An O atom (bonded to 3 In and 1 Zn at 2.09 to 2.46 Å) in amorphous In-Zn oxide (In:Zn = 2:1) (defect-free, quenched sample 7) was studied in HSE06 on r2SCAN geometries (remark: such values missed their lab check; a learned potential made the glass), where its ¹⁷O QCC (C_Q) equals 2.51 MHz.

An O atom (bonded to 4 Zn; 2.93 Å from the defect) at an O vacancy holding one H (charge +1; as H on metal; the missing O was bonded to 4 Zn; nearest metals Zn at 1.9 Å, Zn at 2.0 Å, Zn at 2.1 Å, Zn at 2.1 Å and Zn at 3.5 Å) in amorphous indium zinc oxide with an atomic In:Zn ratio of 1:5 was studied in LAK on r2SCAN geometries (remark: such values missed their lab check; a learned potential made the glass), where its ¹⁷O QCC (C_Q) equals 1.09 MHz.

Within LAK on r2SCAN geometries, an O atom (bonded to 2 Ga and 1 Zn; 3.35 Å from the defect) at an O vacancy (charge 0; the missing O was bonded to 1 In, 2 Ga and 1 Zn; nearest metals Ga at 1.5 Å, Zn at 1.7 Å, Ga at 2.3 Å, In at 2.3 Å and Ga at 3.5 Å) in a-In–Ga–Zn–O with cation ratio In:Ga:Zn = 1:4:1 (remark: such values missed their lab check; a learned potential made the glass) is found to have a ¹⁷O QCC (C_Q) of 4.00 MHz.

An O atom (bonded to 3 In and 1 Ga; 3.08 Å from the defect) at an O vacancy holding two H (charge +2; as one H on metal and a hydroxyl; the missing O was bonded to 1 In and 2 Zn; nearest metals Zn at 1.9 Å, Zn at 2.0 Å, In at 2.1 Å, In at 3.3 Å and Ga at 3.4 Å) in a-In–Ga–Zn–O with cation ratio In:Ga:Zn = 3:1:2 was studied in HSE06 on r2SCAN geometries (remark: such values missed their lab check; a learned potential made the glass), where its ¹⁷O QCC (C_Q) equals 3.57 MHz.

Within LAK on r2SCAN geometries, an O atom (bonded to 2 In and 2 Ga; 3.46 Å from the defect) at an O vacancy (charge +2; the missing O was bonded to 4 In; nearest metals In at 2.3 Å, In at 2.3 Å, In at 2.5 Å, In at 2.7 Å and Ga at 3.8 Å) in amorphous indium gallium oxide with an atomic In:Ga ratio of 2:1 (remark: such values missed their lab check; a learned potential made the glass) is found to have a ¹⁷O QCC (C_Q) of 3.39 MHz.

An O atom (bonded to 2 Ga and 1 Zn at 1.83 to 2.05 Å) in a-In–Ga–Zn–O with cation ratio In:Ga:Zn = 2:3:1 (defect-free, quenched sample 8) was studied in r2SCAN meta-GGA (remark: such values missed their lab check; a learned potential made the glass), where its ¹⁷O QCC (C_Q) equals 4.24 MHz and its asymmetry parameter of the nuclear quadrupole interaction equals 0.26.

An O atom (bonded to 1 Ga and 3 Zn at 1.93 to 2.16 Å) in amorphous gallium zinc oxide with an atomic Ga:Zn ratio of 1:5 (defect-free, quenched sample 6) was studied in r2SCAN meta-GGA (remark: such values missed their lab check; a learned potential made the glass; the sign means little, as η is near 1), where its ¹⁷O QCC (C_Q) equals 4.01 MHz and its asymmetry parameter of the nuclear quadrupole interaction equals 0.90.

An O atom (bonded to 1 Ga and 2 Zn at 1.79 to 1.96 Å) in a-In–Ga–Zn–O with cation ratio In:Ga:Zn = 2:1:3 (defect-free, quenched sample 7) was studied in HSE06 on r2SCAN geometries (remark: such values missed their lab check; a learned potential made the glass), where its ¹⁷O QCC (C_Q) equals 4.81 MHz.

Within r2SCAN meta-GGA, an O atom (bonded to 2 Ga and 2 Zn; 3.40 Å from the defect) at interstitial H (charge +1; as a hydroxyl; nearest metals Ga at 2.5 Å, Zn at 2.6 Å, Zn at 2.7 Å, Ga at 2.8 Å and Zn at 3.0 Å) in amorphous gallium zinc oxide with an atomic Ga:Zn ratio of 1:2 (remark: such values missed their lab check; a learned potential made the glass; includes a lasting rearrangement of the glass) is found to have a ¹⁷O QCC (C_Q) of 3.15 MHz and an asymmetry parameter of the nuclear quadrupole interaction of 0.72.

Within LAK on r2SCAN geometries, an O atom (bonded to 3 In; 3.25 Å from the defect) at an O vacancy holding two H (charge 0; as two H on metals; the missing O was bonded to 3 In and 1 Ga; nearest metals In at 2.1 Å, Ga at 2.2 Å, In at 2.4 Å, In at 2.4 Å and Ga at 3.7 Å) in a-In–Ga–Zn–O with cation ratio In:Ga:Zn = 3:2:1 (remark: such values missed their lab check; a learned potential made the glass) is found to have a ¹⁷O QCC (C_Q) of 4.32 MHz.

Within LAK on r2SCAN geometries, an O atom (bonded to 3 Ga; 2.81 Å from the defect) at an O vacancy holding one H (charge +1; as H on metal; the missing O was bonded to 3 Ga; nearest metals Ga at 1.7 Å, Ga at 2.1 Å, Ga at 2.2 Å, Ga at 3.4 Å and Ga at 3.6 Å) in amorphous indium gallium oxide with an atomic In:Ga ratio of 1:5 (remark: such values missed their lab check; a learned potential made the glass; the structure isn't a minimum in HSE06) is found to have a ¹⁷O QCC (C_Q) of 6.59 MHz.

Within HSE06 on r2SCAN geometries, an O atom (bonded to 4 Zn; 3.77 Å from the defect) at interstitial H (charge -1; as a hydroxyl; nearest metals In at 2.3 Å, Zn at 2.3 Å, Zn at 2.6 Å, In at 2.7 Å and In at 2.8 Å) in a-In–Ga–Zn–O with cation ratio In:Ga:Zn = 3:1:1 (remark: such values missed their lab check; a learned potential made the glass; it may ionize in a larger cell; metals trap two of the electrons, and in HSE06 such forms are almost never as stable as charge +1) is found to have a ¹⁷O QCC (C_Q) of 0.58 MHz.

Within r2SCAN meta-GGA, an O atom (bonded to 2 In and 1 Ga; 2.83 Å from the defect) at an O vacancy holding one H (charge +1; as H on metal; the missing O was bonded to 3 In and 1 Ga; nearest metals Ga at 1.9 Å, In at 2.3 Å, In at 2.5 Å, In at 2.8 Å and In at 3.5 Å) in a-In–Ga–Zn–O with cation ratio In:Ga:Zn = 10:1:1 (remark: such values missed their lab check; a learned potential made the glass) is found to have a ¹⁷O QCC (C_Q) of -3.29 MHz and an asymmetry parameter of the nuclear quadrupole interaction of 0.78.

An O atom (bonded to 3 Ga; 3.15 Å from the defect) at interstitial H (charge +1; as a hydroxyl; nearest metals Ga at 2.5 Å, Ga at 2.5 Å, Ga at 2.7 Å, Ga at 2.9 Å and Ga at 3.1 Å) in amorphous Ga$_{2}$O$_{3}$ was studied in HSE06 on r2SCAN geometries (remark: such values missed their lab check; a learned potential made the glass), where its ¹⁷O QCC (C_Q) equals 5.68 MHz.

An O atom (bonded to 2 In and 2 Zn; 3.59 Å from the defect) at interstitial H (charge -1; as H on metal; nearest metals Zn at 1.7 Å, Zn at 1.7 Å, Zn at 2.6 Å, Zn at 2.7 Å and Zn at 2.9 Å) in amorphous In-Zn oxide (In:Zn = 1:2) was studied in r2SCAN meta-GGA (remark: such values missed their lab check; a learned potential made the glass; usually not the lowest form at this charge; includes a lasting rearrangement of the glass; the sign means little, as η is near 1), where its ¹⁷O QCC (C_Q) equals 1.83 MHz and its asymmetry parameter of the nuclear quadrupole interaction equals 0.95.

An O atom (bonded to 1 In and 3 Zn; 3.80 Å from the defect) at interstitial H (charge -1; as a hydroxyl; nearest metals Zn at 2.5 Å, In at 2.5 Å, In at 2.7 Å, In at 2.8 Å and In at 3.0 Å) in a-In–Ga–Zn–O with cation ratio In:Ga:Zn = 4:1:1 was studied in HSE06 on r2SCAN geometries (remark: such values missed their lab check; a learned potential made the glass; metals trap two of the electrons, and in HSE06 such forms are almost never as stable as charge +1; includes a lasting rearrangement of the glass), where its ¹⁷O QCC (C_Q) equals -2.31 MHz.

An O atom (bonded to 1 Ga and 2 Zn; 3.21 Å from the defect) at an O vacancy (charge 0; the missing O was bonded to 3 Ga; nearest metals Ga at 1.5 Å, Ga at 1.8 Å, Ga at 2.4 Å, Zn at 3.2 Å and Ga at 3.5 Å) in amorphous gallium zinc oxide with an atomic Ga:Zn ratio of 5:1 was studied in HSE06 on r2SCAN geometries (remark: such values missed their lab check; a learned potential made the glass), where its ¹⁷O QCC (C_Q) equals 6.08 MHz.

Within HSE06 on r2SCAN geometries, an O atom (bonded to 2 In and 1 Ga; 3.25 Å from the defect) at an O vacancy (charge +2; the missing O was bonded to 1 In, 2 Ga and 1 Zn; nearest metals In at 2.1 Å, Zn at 2.3 Å, Ga at 2.4 Å, Ga at 2.4 Å and In at 2.8 Å) in a-In–Ga–Zn–O with cation ratio In:Ga:Zn = 1:3:2 (remark: such values missed their lab check; a learned potential made the glass) is found to have a ¹⁷O QCC (C_Q) of 4.60 MHz.

Within LAK on r2SCAN geometries, an O atom (bonded to 3 In; to 4 In without the defect; 3.87 Å from the defect) at interstitial H (charge +1; as a hydroxyl; nearest metals Zn at 2.4 Å, In at 2.7 Å, In at 2.8 Å, In at 3.0 Å and In at 3.5 Å) in amorphous indium zinc oxide with an atomic In:Zn ratio of 5:1 (remark: such values missed their lab check; a learned potential made the glass) is found to have a ¹⁷O QCC (C_Q) of 2.06 MHz.

An O atom (bonded to 2 In and 2 Zn; 3.64 Å from the defect) at interstitial H (charge -1; as a hydroxyl; nearest metals Zn at 2.4 Å, In at 2.6 Å, In at 2.7 Å, Ga at 2.9 Å and Zn at 2.9 Å) in amorphous In-Ga-Zn oxide (In:Ga:Zn = 1:1:2) was studied in LAK on r2SCAN geometries (remark: such values missed their lab check; a learned potential made the glass; it may ionize in a larger cell; metals trap two of the electrons, and in HSE06 such forms are almost never as stable as charge +1; includes a lasting rearrangement of the glass; the sign means little, as η is near 1), where its ¹⁷O QCC (C_Q) equals -1.38 MHz.

Within HSE06 on r2SCAN geometries, an O atom (bonded to 2 Ga and 1 Zn; 3.15 Å from the defect) at an O vacancy holding one H (charge -1; as H on metal; the missing O was bonded to 3 Ga; nearest metals Ga at 1.5 Å, Ga at 1.7 Å, Ga at 2.1 Å, Zn at 3.6 Å and Ga at 3.6 Å) in amorphous gallium zinc oxide with an atomic Ga:Zn ratio of 2:1 (remark: such values missed their lab check; a learned potential made the glass; metals trap two of the electrons) is found to have a ¹⁷O QCC (C_Q) of 5.52 MHz.

Within HSE06 on r2SCAN geometries, an O atom (bonded to 2 Ga and 1 Zn; 2.57 Å from the defect) at an O vacancy with one H 2.5 Å away (charge -1; as H on metal; the missing O was bonded to 1 Ga and 2 Zn; the metals nearest to the vacant site are Zn at 1.3 Å, Ga at 1.7 Å, Ga at 2.8 Å, Zn at 2.9 Å and Zn at 3.4 Å) in a-In–Ga–Zn–O with cation ratio In:Ga:Zn = 1:3:6 (remark: such values missed their lab check; a learned potential made the glass; metals trap two of the electrons, and in HSE06 such forms are almost never as stable as charge +1) is found to have a ¹⁷O QCC (C_Q) of 5.42 MHz.

An O atom (bonded to 4 In; 3.67 Å from the defect) at an O vacancy with one H 4.1 Å away (charge -1; as H on metal; the missing O was bonded to 2 Ga and 1 Zn; the metals nearest to the vacant site are In at 2.0 Å, In at 2.1 Å, In at 2.4 Å, Ga at 2.8 Å and Ga at 3.5 Å) in amorphous InGaZnO$_{4}$ was studied in r2SCAN meta-GGA (remark: such values missed their lab check; a learned potential made the glass; it may ionize in a larger cell; metals trap two of the electrons, and in HSE06 such forms are almost never as stable as charge +1), where its ¹⁷O QCC (C_Q) equals -1.14 MHz and its asymmetry parameter of the nuclear quadrupole interaction equals 0.58.

Within LAK on r2SCAN geometries, an O atom (bonded to 2 In, 1 Ga and 1 Zn; 2.85 Å from the defect) at an O vacancy holding two H (charge 0; as two H on metals; the missing O was bonded to 2 In and 2 Zn; nearest metals In at 2.0 Å, Zn at 2.1 Å, Zn at 2.2 Å, In at 2.9 Å and Ga at 3.1 Å) in amorphous In-Ga-Zn oxide (In:Ga:Zn = 1:1:4) (remark: such values missed their lab check; a learned potential made the glass) is found to have a ¹⁷O QCC (C_Q) of -1.61 MHz.

An O atom (bonded to 2 In and 1 Ga; 2.62 Å from the defect) at an O vacancy holding one H (charge +1; as H on metal; the missing O was bonded to 1 In and 2 Ga; nearest metals Ga at 1.9 Å, In at 2.3 Å, Ga at 2.8 Å, In at 3.5 Å and In at 3.6 Å) in amorphous indium gallium oxide with an atomic In:Ga ratio of 1:1 was studied in LAK on r2SCAN geometries (remark: such values missed their lab check; a learned potential made the glass), where its ¹⁷O QCC (C_Q) equals 4.89 MHz.

An O atom (bonded to 4 In; 2.70 Å from the defect) (the higher in coupling of 2 such) at an O vacancy holding one H (charge -1; as H on metal; the missing O was bonded to 4 In; nearest metals In at 1.8 Å, In at 1.9 Å, In at 2.1 Å, In at 2.8 Å and Ga at 3.7 Å) in a-In–Ga–Zn–O with cation ratio In:Ga:Zn = 5:1:3 was studied in r2SCAN meta-GGA (remark: such values missed their lab check; a learned potential made the glass; it may ionize in a larger cell; metals trap two of the electrons, and in HSE06 such forms are almost never as stable as charge +1), where its ¹⁷O QCC (C_Q) equals -2.40 MHz and its asymmetry parameter of the nuclear quadrupole interaction equals 0.89.

An O atom (bonded to 3 In and 1 Zn; 2.70 Å from the defect) at an O vacancy holding two H (charge 0; as two H on metals; the missing O was bonded to 3 In and 1 Zn; nearest metals Zn at 1.9 Å, In at 2.1 Å, In at 2.2 Å, In at 2.8 Å and In at 3.0 Å) in amorphous indium zinc oxide with an atomic In:Zn ratio of 1:1 was studied in r2SCAN meta-GGA (remark: such values missed their lab check; a learned potential made the glass), where its ¹⁷O QCC (C_Q) equals -2.33 MHz and its asymmetry parameter of the nuclear quadrupole interaction equals 0.11.

An O atom (bonded to 3 In; to 4 In without the defect; 2.54 Å from the defect) at an O vacancy (charge +2; the missing O was bonded to 3 In; nearest metals In at 2.2 Å, In at 2.4 Å, In at 2.6 Å, In at 3.0 Å and In at 3.4 Å) in amorphous In2O3 was studied in LAK on r2SCAN geometries (remark: such values missed their lab check; a learned potential made the glass), where its ¹⁷O QCC (C_Q) equals 3.99 MHz.

Within LAK on r2SCAN geometries, an O atom (bonded to 4 Zn; 3.11 Å from the defect) at interstitial H (charge -1; as a hydroxyl; nearest metals Zn at 2.5 Å, Zn at 2.6 Å, Zn at 2.7 Å, Zn at 2.7 Å and In at 2.9 Å) in amorphous indium zinc oxide with an atomic In:Zn ratio of 1:3 (remark: such values missed their lab check; a learned potential made the glass; it may ionize in a larger cell; metals trap two of the electrons, and in HSE06 such forms are almost never as stable as charge +1; includes a lasting rearrangement of the glass; the sign means little, as η is near 1) is found to have a ¹⁷O QCC (C_Q) of 2.37 MHz.

An O atom (bonded to 2 In and 2 Zn; 3.04 Å from the defect) at an O vacancy holding one H (charge -1; as H on metal; the missing O was bonded to 1 In, 1 Ga and 1 Zn; nearest metals Ga at 1.5 Å, Zn at 1.9 Å, In at 2.0 Å, Zn at 3.4 Å and Zn at 3.7 Å) in a-In–Ga–Zn–O with cation ratio In:Ga:Zn = 2:1:2 was studied in r2SCAN meta-GGA (remark: such values missed their lab check; a learned potential made the glass; it may ionize in a larger cell; metals trap two of the electrons, and in HSE06 such forms are almost never as stable as charge +1; the sign means little, as η is near 1), where its ¹⁷O QCC (C_Q) equals 2.04 MHz and its asymmetry parameter of the nuclear quadrupole interaction equals 0.95.